Calculated properties

1. Ba₄Nb₂O₉ (#176), neutral missing barium atom (site 3 of 3), 30-atom supercell, referenced to the pure elements: PBE (remark: doubtful: it includes the strain energy of another functional's geometry) formation energy E_f 7.79 eV
2. TaNbAsP (#44): r2SCAN (remark: doubtful) mean Fermi velocity ⟨vF⟩ 3.374 10⁵ m/s
3. alpha-quartz GeO2 (P3221), (0001) surface, 7.6 Å film: PBE+D3 EA 5.28 eV
4. HfSnSe4 (C2): PBEsol (remark: doubtful) orientationally averaged effective hole mass (harmonic average) 0.623 m_e
5. K2LiAs (Cmcm): PET-OMat-S (machine-learned potential) E_form -0.46 eV per atom
6. InGaAsSb (R3m), (11-20) surface, 8.8 Å film: PBE surface formation energy 0.29 J m-2
7. cadmium chromium selenide (#141), substitutional lead impurity at the chromium site, 1-in-8 replacement: PBEsol M_tot per cell 20 Bohr magnetons, highest spin magnetic moment among all atomic sites 2.973 Bohr magnetons
8. WRu (#38): PBEsol (remark: doubtful: the average over energy may be far from the value at the Fermi level itself, and can even change the other way) density of states within about 0.4 eV of the Fermi energy 0.779 states/eV per atom
9. Be₂GaTi₃ (#164): PBEsol density of states within about 0.4 eV of the Fermi energy 0.676 states/eV per atom
10. platinum diantimonide (#164), (101̄0) surface plane, t_film = 6.9 Å: PBE average distance from each atom to its closest neighbor 2.639 Å, extent of the slab's atomic coordinates along the surface normal 5.568 Å, minimum nearest-neighbour distance 2.629 Å
11. CuPt-ordered Ga2AsSb (R3m), (11-20) surface, 8.5 Å film: RPBE EA 3.83 eV
12. Ti₃MoN₂ (#44), (010) surface plane, t_film = 8.4 Å: PBE average distance from each atom to its closest neighbor 2.024 Å, extent of the slab's atomic coordinates along the surface normal 6.535 Å, minimum nearest-neighbour distance 1.963 Å